DFT results

- A15 trivanadium silicide, Cr_V, dopant: Cr, 4.17%: DFT (r2SCAN) (remark: doubtful: the cells may differ in a second way, such as a distortion that only some of them made, so their differences needn't come from the stated change) mean dopant–neighbour distance over the 14 closest atoms 2.694 Å
- A15 Nb3Ge (Pm-3n), Sc substituting for Nb, 16.7% Sc: DFT (r2SCAN) mean dopant–neighbour distance over the 14 closest atoms 3.026 Å, relative change in volume per atom 2.812 %
- intermetallic Li3MgAl4 (P-4m2), Cd_Li (14-fold site), 1 of 12 replaced: DFT-PBEsol (remark: doubtful: the cells may differ in a second way, such as a distortion that only some of them made, so their differences needn't come from the stated change) mean dopant–neighbour distance over the 14 closest atoms 3.016 Å
- Zr4NbZn3 (P4/mmm), Na substituting for Zr (next to 4 Nb, 4 Zn and 6 Zr), 12.5% Na: DFT-PBEsol mean dopant–neighbour distance over the 14 closest atoms 3.136 Å, relative change in volume per atom -0.080 %
- A15 Ti3Ir (Pm-3n), Zn substituting for Ti, 16.7% Zn: DFT (r2SCAN) mean dopant–neighbour distance over the 14 closest atoms 2.886 Å, relative change in volume per atom -2.039 %
- titanium palladium antimonide (Ti6PdSb) (Pm-3), Mg_Ti, dopant: Mg, 8.33%: DFT (r2SCAN) mean dopant–neighbour distance over the 14 closest atoms 3.003 Å, relative change in volume per atom 1.392 %
- Mo5Ag2 (I4/mmm), Zn substituting for Ag, 10% Zn: DFT (r2SCAN) (remark: doubtful: the cells may differ in a second way, such as a distortion that only some of them made, so their differences needn't come from the stated change) mean dopant–neighbour distance over the 14 closest atoms 2.981 Å
- intermetallic YGa5Al (P4/mmm), Ca_Y, dopant: Ca, 25%: DFT (r2SCAN) mean dopant–neighbour distance over the 14 closest atoms 3.103 Å, relative change in volume per atom 0.161 %
- A15 Nb3Sn (Pm-3n), Ti substituting for Nb, 1 in 24: DFT (r2SCAN) (remark: doubtful: the cells may differ in a second way, such as a distortion that only some of them made, so their differences needn't come from the stated change) mean dopant–neighbour distance over the 14 closest atoms 3.076 Å